DFT results

Calculations on BaPd3S (Pm-3m) with DFT-r2SCAN yield a formation energy of -0.69 eV/atom.

With r2SCAN+rVV10, we obtain for RbScTe2 (I4/mcm) a density of 4.36 g/cm³, an energy above competing phases of 138 meV/atom and a cohesive energy of 3.85 eV/atom.

With G₀W₀@r2SCAN, we obtain for CaAl2O4 (Fd-3m) a theoretical least direct gap by G0W0 with spin-orbit coupling of 7.48 eV and a theoretical excess of the least direct gap over the band gap by G0W0 with spin-orbit coupling of 0.33 eV.

With optB86b-vdW, we obtain for NbBr2 (I4/m) a volume of 29.0 Å³/atom.

Calculations on Ta6Pd16Al7 (Fm-3m) with DFT (LDA) yield a density of 11.61 g/cm³, an energy above competing phases of 142 meV/atom and a states at Fermi level of 0.68 per eV per atom.

Calculations on MgGaAlO4 (Imma) with DFT-r2SCAN yield a density of 4.55 g/cm³, an energy above competing phases of 18 meV/atom and a cohesive energy of 5.61 eV/atom.

Calculations on the (010) surface of Pt2AgAu3 (Cmcm) with r2SCAN+rVV10 yield a work function of 5.56 eV.

With r2SCAN+rVV10, we obtain for the (0001) GaSiTe surface (R-3m) an ionization potential of 5.30 eV.